{"formula": "amorphous InGaZnO4", "case": "O atom (of a hydroxyl; neighbours Zn at 2.03 Å (which has 4 O), Zn at 2.07 Å (5 O), In at 2.35 Å (6 O); H at 0.970 Å; 0.97 Å from the defect) at interstitial H (charge +1; as a hydroxyl; nearest metals In at 2.5 Å, Zn at 2.5 Å, Zn at 2.5 Å, Ga at 2.8 Å and Zn at 3.1 Å), 1 eV broadening, energy scale calibrated to ZnO's measured peak", "xc": "r2SCAN with half a core hole", "remark": "such values missed their lab check; a learned potential made the glass", "onset of the O K-edge absorption (where the cross-section reaches 0.25 Mb) [eV]": 533.91, "centroid of the O K-edge absorption (over 528 to 548 eV) [eV]": 539.70, "peak energy of the O K-edge absorption (1st of 2 peaks) [eV]": 536.7, "peak energy of the O K-edge absorption (2nd of 2 peaks) [eV]": 539.9}
{"formula": "amorphous In-Zn-O with In:Zn = 5:1", "case": "O atom (of a hydroxyl; neighbours In at 2.16 Å (which has 6 O), In at 2.25 Å (5 O); H at 0.981 Å; 0.98 Å from the defect) at interstitial H (charge +1; as a hydroxyl; nearest metals In at 2.6 Å, In at 2.6 Å, In at 2.6 Å, In at 2.8 Å and In at 3.4 Å), 1 eV broadening, energy scale calibrated to ZnO's measured peak", "xc": "LAK with a full core hole on r2SCAN geometries", "remark": "such values missed their lab check; a learned potential made the glass", "onset of the O K-edge absorption (where the cross-section reaches 0.25 Mb) [eV]": 533.00, "centroid of the O K-edge absorption (over 528 to 548 eV) [eV]": 539.18, "peak energy of the O K-edge absorption (1st of 3 peaks) [eV]": 535.2, "peak energy of the O K-edge absorption (2nd of 3 peaks) [eV]": 538.9, "peak energy of the O K-edge absorption (3rd of 3 peaks) [eV]": 545.4}